LC-ωPBE-D3(BJ)/SMD//B3LYP-D4 predicts that the aqueous cleavage of the Ge-Si bond of Ge(OH)2-Si on an edge of a ten-atom cage cut from silicon and capped with H, as on a (100) face, with Si elsewhere (a cluster model of SiGe) by HF (3 further explicit waters, etchant at 1 mol/L, a second alternative to the lowest path found, direct path with no adduct) (remark: this method missed its lab check; ωB97M-V's barriers for Ge and SiGe are far above those from measured etch rates) has a Gibbs free energy barrier at 25 °C (largest rise from the reactants or any preceding minimum) of 150.2 kJ mol⁻¹.

r2SCAN meta-GGA predicts that Sb diffusion via vacancies in AlN₂Ti (space group #141) (alloy with ordered site occupancy, diffusing atom at a N lattice site, forming a pair with a missing N atom) (remark: not checked against measurements) has a vacancy–solute binding energy, positive for attraction of 1.21 eV.

RPBE gives Ag_3 adsorbed on the (2×1) O/W(110) surface with 0.50 ML O in triply coordinated sites (most stable configuration found, no reaction with the surface) (remark: the same calculation in r2SCAN+rVV10 missed its lab check) an average adatom–adatom binding energy per atom of the cluster, isolated-adatom reference (positive = attractive) of 0.09 eV, a dissociation energy for loss of one atom as an isolated adatom of 0.13 eV, a formation energy per metal atom (reference: bulk metal) of 0.31 eV and a cohesive energy per atom of the adsorbed cluster, including its bonding to the surface, vs. free atoms (positive = bound) of 1.71 eV.

RPBE on r²SCAN geometries predicts that Os diffusion via vacancies in RuTi (space group #221) (on the Ti sublattice, in a pair with one Ti vacancy) (remark: not checked against measurements; may not be converged with the cell's size) has a vacancy–solute binding energy, positive for attraction of 0.23 eV.

r²SCAN on HSE06 geometries predicts that a N atom occupying an O lattice site complexed with an Y atom occupying a Zr lattice site in HZO (space group #7) (polar orthorhombic phase, Hf and Zr in alternate (001) planes, charge +3, spin 1/2, on the O site with 1 Hf and 2 Zr at a mean 2.11 Å, about C1 symmetry, nucleus: O with 2 Hf at 2.13 to 2.23 Å and 2 Zr at 2.15 to 2.36 Å, 2.54 Å from the atom with the most spin) (remark: in a test radical the isotropic part was over 25% off the all-electron value) has a ¹⁷O hyperfine coupling (A_xx + A_yy + A_zz)/3 of -6.23 MHz and a ¹⁷O anisotropic HFCC A_aniso (A∥ = A_iso + 2A_aniso) of -3.47 MHz.

LAK with a full core hole on r²SCAN geometries gives an O atom (neighbours Ga at 1.90 Å (which has 4 O), Zn at 2.03 Å (4 O), Zn at 2.14 Å (4 O), In at 2.17 Å (4 O)) in amorphous In-Ga-Zn oxide (In:Ga:Zn = 1:1:4) (defect-free, quenched sample 6, 1 eV broadening, energy scale calibrated to ZnO's measured peak) (remark: not checked against measurements; a learned potential made the glass) a σ_peak (O K-edge absorption, 1st of 3 peaks) of 1.28 Mb, a σ_abs at O K-edge peak 2 of 3 of 0.84 Mb and a σ_abs at the 3rd of 3 O K-edge peaks of 0.40 Mb.

r2SCAN meta-GGA predicts that AlN in the flat-layer P6_3/mmc-type hexagonal structure (planarity imposed), with Be on 25% and Si on 25% of cation sites (cell and ions relaxed to zero stress, single Al₂₄Be₁₂Si₁₂N₄₈ SQS cell) (remark: not checked against measurements) has a unit-cell parameter a of 3.146 Å and a lattice constant c of 4.220 Å.

ωB97M-V/SMD//B3LYP-D4 predicts that the Si-Si bond-breaking attack of OH⁻(aq) on the Si(OH)₃-SiF₃ cluster model of silicon (extra explicit waters: 3, etchant: 1 M, mechanism: associative) (remark: this method missed its lab check) has a Gibbs energy change ΔG for forming the prereaction complex from the separated reactants at 25 °C of -34.9 kJ mol⁻¹, a free energy of activation from the separated reactants to the first transition state at 25 °C (Si–O bond formation with 2 hydrogen transfers) of 17.8 kJ mol⁻¹, a Gibbs free energy of the first intermediate (adduct) relative to the separated reactants at 25 °C of -39.4 kJ mol⁻¹, a free energy of the Si–Si cleavage transition state TS2 at 25 °C relative to the reactants at infinite separation of -27.0 kJ mol⁻¹, a G(INT2) − G(separated reactants) at 25 °C (bond broken, new group on the center) of -82.9 kJ mol⁻¹ and a Gibbs free energy of intermediate 3 (bond cleaved, new group on the central atom) relative to the separated reactants at 25 °C of -12.2 kJ mol⁻¹.

BEEF-vdW on rev-vdW-DF2 geometries gives an ordered monolayer of the phosphonic acid C10H6F17O3P (R-PO(OH)2 → RPO3H* + H*, R = 1H,1H,2H,2H-perfluorodecyl, H* on a surface anion) on α-Al₂O₃ (surface orientation (11̄02), no adsorbates) (remark: not checked against measurements; a small difference, which magnifies errors; at one density or more, protons moved, so the layer isn't quite the equation's product) a reaction energy per additional molecule as coverage goes from 2.05 to 2.74 nm⁻² (negative if favourable) of -4.5 eV and a reaction energy per additional molecule as coverage goes from 2.74 to 3.08 nm⁻² (negative if favourable) of -3.9 eV.

HSE06-D3//r²SCAN+rVV10 gives SiH(NMe2)3 adsorbed on a free monolayer of WSe2 (adsorbed without dissociation, 0.66/nm²) (remark: not checked against measurements) an adsorption energy E_ads (negative = exothermic) of -0.96 eV.

HSE06 ΔSCF on r²SCAN+rVV10 geometries predicts that a surface Zn atom (bonded to O and 2 F, and to N of the adsorbate; 0.2 Å below the adsorbate-free surface's top heavy atom) beside intact adsorbed pyridine on fluorinated wurtzite-phase ZnO(101̄0) carrying 11.9 F/nm² (surface coverage 0.75 nm⁻²) (remark: its lab check passed, but had no case like this; the surface is metastable, as it has a lower form; its calibration, in a metal, may not carry over; a bond of the surface opens) has a Zn 2p3/2 binding energy (referenced to the vacuum level of the adsorbate-free surface, calibrated to one measured line) of 1028.56 eV.

HSE06-D3(BJ)//r²SCAN+rVV10 predicts that the etch step *TiF + HCl(g) → *TiF-Cl + H (on 1 O), where Cl is shared with Ti (HCl splitting its H-Cl bond) on fluorinated TiO₂ anatase (101), 5.2 terminal and 5.2 bridging F atoms per nm² (at a site with one Ti that starts bonded to O at 1.86, O at 1.93, O at 1.93, O at 1.96, O at 2.00 and F at 1.98 Å, 1.16 nm² cell) has a calculated E_g of the thin slab before reaction, surface states included of 4.07 eV, an energy of the highest occupied state of the initial slab, referenced to vacuum of -10.55 eV, an energy of the lowest unoccupied state of the initial slab, referenced to vacuum of -6.48 eV, a calculated E_gap (thin slab, incl. surface states, TS) of 2.83 eV and a calculated energy gap E_g of the thin slab with its surface states after reaction, before product desorption of 3.15 eV.

ωB97M-V//r²SCAN+rVV10 gives HCOOH on unpassivated GaN(101̄0) (coverage 1.01 per nm², reacted: split into CHO2 (on Ga) and H (on N), 1 O-H bond opened) (remark: not checked against measurements; other products may be lower) a reactive adsorption energy E_ads vs. gas-phase adsorbate (more negative = stronger binding) of -3.33 eV.

r²SCAN+rVV10 gives a Si atom (bonded to 2 H and 2 N, and to 2 Ni of the surface) of intact adsorbed SiH2(NHtBu)2 on bare NiSi(010), in the setting Pnma, whose b is the shortest axis (coverage 0.44 per nm²) (remark: the thin slab distorts; the surface is metastable, as it has a lower form) a vertical offset Δz from the highest non-H atom of the pre-adsorption surface of 1.9 Å.

rev-vdW-DF2//r²SCAN+rVV10 predicts that H₂O₂ adsorption on clean P4_2/mnm SnO₂(110) (coverage 0.78 per nm², reacted: split into O2H (on Sn) and H (on O), 1 O-H bond opened) (remark: depends on the slab's thickness; other products may be lower) has a reactive adsorption energy E_ads vs. gas-phase adsorbate (more negative = stronger binding) of -1.88 eV.

r²SCAN+rVV10 predicts that the band of the Zr-Cl stretch of Cl bonded to Zr (one mode per cell) at the reacting site after the step Hf-O-H* + ZrCl4 → Hf-O-ZrCl3* + HCl (earlier: HfCl4 binds at O-H and loses Cl as HCl, then H2O replaces the grafted group's Cl with OH, releasing HCl (three times)) on (101)-oriented alpha-cristobalite SiO₂ with 4.9 Q3 Si-OH surface sites per nm² (1.6 nm² surface cell) (remark: such values missed their lab check in r2SCAN+rVV10; the product may have lower forms; less sure, as it couples to atoms that were held) has a vibrational frequency in the harmonic approximation of 309 cm⁻¹.